First-principles data

tetragonal In2ScYN4 in P4mm
functional: HSE06 hybrid DFT
calculated minimum direct band gap: 1.709 eV
harmonic mean of the directional hole effective masses: 0.668 mₑ

tetragonal Ga3Ni2Mn(110) surface in P4/mmm, 5.8 Å thick film
functional: r2SCAN meta-GGA
mean nearest-neighbour distance: 2.482 Å
separation of the film's two opposite outermost atomic planes: 4.535 Å
minimum atomic pair distance r_min: 2.368 Å

monoclinic Al4In4As5Sb3 in Cm, neutral Sb_{In} (site 3 of 4), vs. pure elements, 32 atoms/cell
functional: HSE06 hybrid DFT
remark: doubtful: it includes the strain energy of another functional's geometry
ΔE_f: 2.13 eV

rhombohedral Ti4SrO8 in R-3m, La_{Sr}, 1 out of 4
functional: HSE06 hybrid DFT
energy of substitution: -0.58 eV

tetragonal AlCo2Zr2(100) surface in P4/mbm, 3.4 Å thick film
functional: r2SCAN meta-GGA
mean nearest-neighbour distance: 2.352 Å
separation of the film's two opposite outermost atomic planes: 2.397 Å
minimum atomic pair distance r_min: 2.342 Å

Li3TaO4 in Pmn21
functional: SevenNet-l3i5 (machine-learned potential)
E_form: -2.49 eV atom⁻¹

rhombohedral V2Ti2Ta3C7 in R-3m
functional: PET-OMAD-S (machine-learned potential)
E_form: -0.73 eV atom⁻¹

orthorhombic AgPdBaSb2 in Cmme, Ge_{Sb} (4-fold site), 1 out of 12
functional: r2SCAN meta-GGA
N(E) within ~0.4 eV of E_F: 0.365 states/eV per atom